formula, space group, method, result
ZrSe, Cmcm, DFT (r2SCAN), density of states within about 0.4 eV of the Fermi energy 0.379 states/eV per atom
WCo2Ga, P4/mmm, AM05, density of states within about 0.4 eV of the Fermi energy 0.630 states/eV per atom
Co4Ni3Pt3Cu2, I4/mmm, WC, density of states within about 0.4 eV of the Fermi energy 1.028 states/eV per atom; spin polarization P close to the Fermi level -53.09 %; largest atomic spin magnetic moment 1.827 Bohr magnetons
PdZnAs, F-43m, LAK, density of states within about 0.4 eV of the Fermi energy 0.335 states/eV per atom
MgPd2O3, Immm, DFT (r2SCAN), density of states within about 0.4 eV of the Fermi energy 0.450 states/eV per atom; largest normal-mode wavenumber at the simulation cell's Brillouin-zone center 459.4 1/cm
LuSc2Sn3O6, C2/m, DFT (PBEsol), density of states within about 0.4 eV of the Fermi energy 0.123 states/eV per atom; G_VRH 52.62 GPa; isotropic Young's modulus in the Voigt–Reuss–Hill (VRH) scheme 138.1 GPa; largest normal-mode wavenumber at the simulation cell's Brillouin-zone center 570.8 1/cm; alloy formation enthalpy from the R-3m parent compounds ScSnO2 and LuSnO2 2.839 meV/atom; Poisson's ratio (Voigt–Reuss–Hill average) 0.312
Sn4PbGeSi2, Cm, DFT-LDA, density of states within about 0.4 eV of the Fermi energy 0.114 states/eV per atom; largest normal-mode wavenumber at the simulation cell's Brillouin-zone center 376.8 1/cm; alloy formation enthalpy from the C2/m parent compounds Sn2GeSi and Sn2PbSi 5.345 meV/atom
YNb3Al8, R3m, SOGGA, density of states within about 0.4 eV of the Fermi energy 0.467 states/eV per atom